DFT results

* rhombohedral yttrium oxyfluoride, Er substitutional on Y: r²SCAN with HSE06 band edges (remark: the carriers may be the host's own; a charge may not be stable; the host's gap may be too narrow; the carriers probably lie mostly on the host's atoms; 4f levels left out) (0/−) CTL above the VBM 6.26 eV, (0/−) CTL below the CBM 0.38 eV
* aqueous Ga(OH)F(H$_{2}$O)-NHGa(OH)$_{2}$(H$_{2}$O) + OH⁻ reaction (Ga–N cleavage, GaN cluster model), hydrolytic pathway, 1 M etchant, 3 added explicit waters: r²SCAN-D4/SMD//B3LYP-D4 (remark: this method missed its lab check; the change with temperature is unreliable; the metal has fewer neighbors than in many solids, so may react far more easily than its film; the metal may hold too few waters; ωB97M-V's barriers on metals are below measured ones; forms with a further bridge, which can be much lower, were left out) log10 k (Eyring, per bond, k in s⁻¹, 80 °C, 1 M etchant) 5.1
* Si$_{4}$O$_{5}$N$_{2}$/Si(001), Si dangling bond (backed by three Si, a model of the Pb1 centre) with added Br near the interface, 1.1 angstroms inside the silicon from interface 2: HISS (remark: one site in one model; the site was built around H, so may be tight; a lower structure may be missing; not checked against measurements) passivation reaction energy ΔE$_{r}$ (products minus reactants, Br$_{2}$ molecules as the atom reservoir, E$_{F}$ at mid-gap of Si) -0.43 eV, reaction energy ΔE of defect + HBr → passivated defect + 1/2 H$_{2}$ (Fermi level at Si midgap, negative when exothermic) 0.13 eV
* amorphous Al2O3 with 7.2 F per nm², surface Al atom (bonded to F and 4 O, and to C of the adsorbate; 1.8 Å below the adsorbate-free surface's top heavy atom) beside intact adsorbed CF2, coverage 0.90 per nm²: PBEsol ΔSCF on r²SCAN+rVV10 geometries (remark: its lab check passed, but had no case like this; one small patch, and a learned potential made the glass; the surface is metastable, as it has a lower form; at best metastable, as a reacted form is lower) ΔE$_{B}$(Al 2p3/2) relative to the substrate line 0.52 eV
* Al (Fm-3m), randomly placed Ga atoms on Al sites, 5.8 per 100 lattice sites: DFT-PBEsol typical Ga–Ga nearest-neighbor distance 3.63 Å, typical separation of Ga from its nearest Al neighbour 2.83 Å, typical Al–Al nearest-neighbor distance 2.83 Å
* O$_{2}$* → 2 O* on CH$_{2}$CHCH$_{2}$-precovered Rh(211) (2.8 CH$_{2}$CHCH$_{2}$/nm²), periodic surface cell of 1.07 square nanometres: optB88-vdW//rev-vdW-DF2 (remark: the same calculation in rev-vdW-DF2 missed its lab check on clean surfaces' barriers; the layer rearranges into a higher form than its reference, and a lower one may exist) reverse barrier height, E$_{b}$,rev, from products at infinite separation on the surface 2.35 eV
* near-interface oxygen vacancy in a-La$_{2}$O$_{3}$/a-SiO$_{2}$, 4-coordinated site (all La) in amorphous La$_{2}$O$_{3}$, 4.9 Å away from interface 2: TASK (remark: one site in one model; the defect moves or rebonds away from this site; a lower structure may be missing; the same calculation in HSE06 missed its lab check) thermodynamic transition level ε(+2/+1) relative to the valence band maximum of amorphous La$_{2}$O$_{3}$ 3.58 eV
* iridium (Ir) (Fm-3m), cleavage fracture on a (111) plane decorated with Ta_Ir substitutional defects, 1 Ta per 4 primitive in-plane unit cells (planar density 3.91 × 10¹⁴ cm⁻²), electrically neutral cell, fracture plane between layers initially 2.22 Å apart: DFT (r2SCAN) rigid decohesion energy at an opening of 0.25 Å 0.567 J/m^2, rigid decohesion energy at an opening of 0.45 Å 1.399 J/m^2, rigid decohesion energy at an opening of 0.65 Å 2.249 J/m^2, rigid decohesion energy at an opening of 0.9 Å 3.162 J/m^2, rigid decohesion energy at an opening of 1.4 Å 4.366 J/m^2, rigid decohesion energy at an opening of 2.2 Å 5.128 J/m^2
* SiO$_{2}$ on fully strained Si$_{0.75}$Ge$_{0.25}$(001) (a$_{∥}$ = a_Si), Si dangling bond (backed by two Si and one Ge, a centre of the Pb family) near the interface, 0.9 Å into the Si0.75Ge0.25 from interface 1, total charge 0, reaction: Si-H + H2S → Si-SH + H2: DFT (r2SCAN) (remark: one path at one site in one model; the reactants have a lower arrangement; the products have a lower arrangement; only H's modes are counted; not checked against measurements) vibrational zero-point term in the forward activation barrier for ¹H -0.106 eV, ΔZPE of the forward barrier for D -0.075 eV, ΔZPE of the reverse barrier with hydrogen -0.068 eV, ZPE correction to the reverse activation energy (D) -0.048 eV, zero-point energy of the products minus that of the reactants, with hydrogen -0.037 eV, ZPE correction to the reaction energy (D) -0.026 eV
* SiH$_{3}$CH$_{3}$* → CH$_{3}$* + SiH$_{3}$* on C54-TiSi$_{2}$(111) (Si-terminated) with 3.7 N(CH$_{3}$)$_{2}$/nm² preadsorbed, periodic surface cell of 1.36 square nanometres: harmonic transition-state theory on r²SCAN+rVV10//rev-vdW-DF2 (remark: the same calculation in rev-vdW-DF2 missed its lab check on clean surfaces' barriers; the layer rearranges into a higher form than its reference, and a lower one may exist) log10 of the rate constant of the forward reaction in s⁻¹ at 200 °C -9.3, log10 of the rate constant of the forward reaction in s⁻¹ at 300 °C -5.9, log10 of the rate constant of the forward reaction in s⁻¹ at 400 °C -3.4, log10 of the reverse rate constant in s⁻¹ at 300 °C, per site at unit coverages -0.6, log10 of the reactive sticking coefficient at 300 °C, neglecting site blocking by the layer -18.5
* Si self-diffusion along the Σ3 (111)[1-10] symmetric tilt grain boundary in diamond-cubic Si, charge 0: hybrid DFT (HSE06) (remark: not checked against measurements; a filled level lies in the conduction band, so the defect's own charge may not be the cell's) Arrhenius activation energy for diffusion along [1-10], including any point-defect formation term 4.26 eV, Arrhenius activation energy for diffusion along [11-2], including any point-defect formation term 4.26 eV
* aqueous Si–Si hydrolysis of the silicon model cluster SiH$_{2}$(SiH$_{3}$)–SiH$_{3}$, in pure water, 4 extra waters treated explicitly, direct reaction without adduct formation, not the most favorable pathway found: r²SCAN-D4/SMD//B3LYP-D4 (remark: this method missed its lab check) Gibbs free energy barrier at 25 °C (largest rise from the reactants or any preceding minimum) 118.0 kJ/mol
* polar orthorhombic HfO$_{2}$ (space group Pca2_1) with 6.25% of the cations replaced by La and 6.25% by Nb, (001) film, 0% biaxial strain, Hf$_{28}$La$_{2}$Nb$_{2}$O$_{64}$ SQS cell, homogeneous polarization switching with polar and spacer layers interchanged: DFT (LDA) (remark: the same calculation in r2SCAN+rVV10 missed its lab check; real films switch at far lower fields) ideal coercive field from the steepest point of the switching energy profile, forward 16.0 MV/cm, E$_{c}$,int from the path's maximum slope, backward direction 30.7 MV/cm
* loss of H⁺ from [Ca(C$_{3}$H$_{3}$O$_{4}$)(H$_{2}$O)$_{6}$]⁺ with uptake of H$_{2}$O, giving neutral [Ca(C$_{3}$H$_{2}$O$_{4}$)(H$_{2}$O)$_{7}$] in aqueous solution, ligand, in any protonation state: malonate: PBE0-D3(BJ)/SMD//B3LYP-D4 with 12 explicit outer waters (remark: the same calculation in ωB97M-V/SMD missed its lab check; the method's mean absolute error on like measurements is 2.2 log units) negative base-10 logarithm of the acid dissociation constant at 25 °C 2.9
* near-surface H out-diffusion in Pd(111), 15.1 H atoms per nm² adsorbed (9 per cell), weakest-bound atom only, from its most stable site no deeper than 2.15 Å to the most stable adsorption site, remaining H left on the surface, over-the-barrier only: RPBE + harmonic transition-state theory on rescaled rev-vdW-DF2 geometries and vibrations (remark: not checked against measurements) base-10 logarithm of the rate constant in s⁻¹ at 200 °C 10.7, base-10 logarithm of the rate constant in s⁻¹ at 300 °C 11.0, base-10 logarithm of the rate constant in s⁻¹ at 400 °C 11.2
* InGaZnO$_{4}$ in the R3m structure with 11.1% Re occupancy of the In positions (dopant density 1.4×10²¹ cm⁻³), non-SOC calculation, crystal with distinct Ga and Zn layers, ordered array of charge-neutral dopants, undoped lattice constants from r2SCAN: DFT (r2SCAN) (remark: not checked against measurements) total magnetization per dopant atom 2.98 μB, Re magnetic moment 2.40 μB, spin moment on the atoms adjacent to Re 0.15 μB
* a single Pb adatom on monolayer 1T-PtS2: transition-state theory on PBEsol with r²SCAN+rVV10's prefactor (remark: the same calculation in r2SCAN+rVV10 missed its lab check on barriers; only a scale, as the barrier is under 3 kT) adatom hop rate per path along the easy diffusion direction at 25 °C 1.4e+11 s⁻¹, adatom hop rate per path along the easy diffusion direction at 100 °C 2.4e+11 s⁻¹, adatom hop rate per path along the easy diffusion direction at 250 °C 4.2e+11 s⁻¹, adatom hop rate per path along the easy diffusion direction at 400 °C 5.8e+11 s⁻¹
* Ti2N (P42/mnm), In on Ti's site: RPBE on r²SCAN geometries (remark: not checked against measurements) heat of solution of indium (references: bulk In and bulk Ti) 3.86 eV
* anatase TiO$_{2}$:Ce (I41/amd) with Ce_Ti on 6.25% of Ti sites, 1.8×10²¹ cm⁻³, neutral dopants arranged periodically, fixed undoped r2SCAN cell, without spin-orbit interaction: HSE06 on r²SCAN geometries (remark: not checked against measurements) v$_{doped}$/v$_{undoped}$ (conduction band velocity, supercell folding corrected, at the filling level for one electron per dopant) 0.97, conduction-band unfolding weight at the nominal Fermi energy for one electron per impurity 85 %, Ce-projected weight of the conduction band at the E$_{F}$ expected for one electron per dopant 6.1 %, contribution of the replaced host atom to the conduction band before doping, at the Fermi level for one electron per dopant 6.0 %
* amorphous In-Ga-Zn-O (In:Ga:Zn = 3:1:1), O atom (neighbours In at 2.15 Å (which has 6 O), In at 2.15 Å (5 O), In at 2.21 Å (6 O), In at 2.38 Å (4 O); 3.65 Å from the defect) at an O vacancy holding one H (charge 0; as H on metal; the missing O was bonded to 2 In and 2 Zn; nearest metals Zn at 1.9 Å, In at 2.3 Å, In at 2.3 Å, Zn at 2.5 Å and Zn at 3.1 Å): LAK on r²SCAN geometries (remark: not checked against measurements; a learned potential made the glass; it may ionize in a larger cell; this form is never the stable one in HSE06) ¹⁷O isotropic hfcc -48.6 MHz, smallest-magnitude principal value of the ¹⁷O hyperfine tensor -43.3 MHz, principal ¹⁷O hyperfine coupling constant of intermediate magnitude -43.4 MHz, principal value of A(¹⁷O) with the largest magnitude -59.1 MHz
* HfO$_{2}$/Ge(001), Ge dangling bond (backed by two Ge and one O) with added F (charge 0; 0.2 Å into the amorphous HfO2 from the interface; nearest its centre are F at 0.9 Å, Ge at 0.9 Å and O at 2.1 Å) in a stack: PBEsol on HSE06 geometries (remark: atoms' shifts narrowly missed their lab check; one small model of the interface) initial-state Ge 2p XPS shift produced by the defect at a single atomic site 0.9 Å from its center 0.32 eV, initial-state O 1s XPS shift produced by the defect at a single atomic site 2.1 Å from its center 0.02 eV, initial-state Ge 2p XPS shift produced by the defect at a single atomic site 2.8 Å from its center 0.08 eV, initial-state Ge 2p XPS shift produced by the defect at a single atomic site 3.0 Å from its center 0.09 eV, initial-state O 1s XPS shift produced by the defect at a single atomic site 3.1 Å from its center -0.21 eV, initial-state O 1s XPS shift produced by the defect at a single atomic site 3.3 Å from its center -0.30 eV
* hafnium carbide (HfC) (Fm-3m), Ta diffusing by the vacancy mechanism, substitutional on the Hf site, paired with V_Hf: RPBE on r²SCAN geometries (remark: the same calculation in r2SCAN missed its lab check) activation energy of diffusion at a fixed vacancy concentration 5.90 eV
* freestanding Ga$_{2}$O$_{3}$ membrane with (001) faces and 6 cation layers, taken from the β polymorph (C2/m), hkl for a 12.2 × 3.0 × 5.8 Å cell, ε$_{biax}$ = -2%, bare: one-shot HSE06 on r²SCAN+rVV10 orbitals and geometries (remark: not checked against measurements; the k-mesh can miss a band edge) depth of the bulk conduction band minimum below the mean vacuum level of the two faces 6.38 eV
* rutile (titanium dioxide), Rh substitutional on Ti, charge +1, spin 1, about Cs symmetry, nucleus: O with 2 Ti at 1.95 to 1.96 Å and 1 Rh at 1.99 Å, 1.99 Å from the atom with the most spin: DD-PBE0 on HSE06 geometries ¹⁷O A$_{iso}$ 0.66 MHz, anisotropic ¹⁷O hyperfine coupling constant b (A∥ = a + 2b) -3.03 MHz, quadrupolar coupling constant χ of oxygen-17 -4.07 MHz, Voronoi spin population of the atom 0.064 electrons
* Ni at the Σ7 (321)[-111] symmetric tilt grain boundary in bcc Mo, 0.93 nm² per solute atom: DFT-PBEsol (remark: the same calculation in r2SCAN missed its lab check) solute binding energy at the most stable site relative to a substitutional site in bulk Mo, negative if bound -1.29 eV
* 4H-SiC (P63mc) with N on 0.781% of the Si sites (3.8×10²⁰ cm⁻³), periodic array of neutral dopants, site beside 4 C (quasi-cubic), at the undoped r2SCAN lattice, site symmetry m, no spin-orbit coupling: DFT (r2SCAN) (remark: not checked against measurements; another form is close in energy, and other methods may prefer it) electron–dopant coupling strength (RMS matrix element × cell volume, Δk = 1.18 Å⁻¹, 0.00 eV from the CB edge) 51 eV Å³
* AlN:Sr,Sn (12.5 and 12.5 cat%, respectively), layered hexagonal structure with the layers fixed flat, zero external stress, random alloy modelled by one Al$_{36}$Sr$_{6}$Sn$_{6}$N$_{48}$ SQS: DFT (r2SCAN) (remark: not checked against measurements) energy relative to the wurtzite-type (B4) structure 284.7 meV per formula unit
* antipolar orthorhombic (Pbca) HfO$_{2}$ doped with 6.25 cat.% La, charge-compensated by oxygen vacancies on 1.56% of the O sites, Hf$_{30}$La$_{2}$O$_{63}$ SQS supercell, one configuration, matched to the polar phase's (001) plane at -1% biaxial strain, own lowest-energy orientation: HSE06 on r²SCAN+rVV10 geometries (remark: not checked against measurements) relative energy with respect to the ferroelectric Pca2_1 film -13.4 meV per formula unit
* amorphous gallium zinc oxide with an atomic Ga:Zn ratio of 5:1, O atom (bonded to 2 Ga and 1 Zn; 2.97 Å from the defect) at an O vacancy with one H 2.8 Å away (charge -1; as H on metal; the missing O was bonded to 3 Ga; the metals nearest to the vacant site are Ga at 1.5 Å, Ga at 1.6 Å, Ga at 2.3 Å, Ga at 2.9 Å and Ga at 3.1 Å): DFT (r2SCAN) (remark: such values missed their lab check; a learned potential made the glass; metals trap two of the electrons) C_Q (e²qQ/h) of ¹⁷O 6.33 MHz, quadrupolar asymmetry parameter η$_{Q}$ 0.54
* bixbyite In2O3 (Ia-3), P on O's site, charge +3, P relaxed off the site, like an interstitial beside a vacancy, no free-carrier scattering: r²SCAN + T-matrix and Boltzmann transport (remark: this method missed its lab check on dopants that give free carriers; the defect's scattering is probably a little low; rough, as it's largely extrapolated to long waves) phonon heat conductivity for 1 × 10²¹ defects per cubic centimeter at 300 K 3.45 W m-1 K-1
* amorphous indium gallium oxide with an atomic In:Ga ratio of 2:1, O atom (bonded to 1 In and 2 Ga at 1.84 to 2.04 Å), no defects, quench #6: r²SCAN with semicore states (remark: such values missed their lab check; a learned potential made the glass) C_Q (e²qQ/h) of ¹⁷O 5.42 MHz
* reactant complex of the gas-phase oxygen transfer RhCl(PF₃)₂ + N₂O → RhOCl(PF₃)₂ + N₂, S = 0: ωB97X-D3(BJ) entropy minus the summed entropies of the isolated reactants, all at 1 bar and 298 K -149.8 J/(mol K), Hirshfeld fragment charge (first reactant) -0.14 e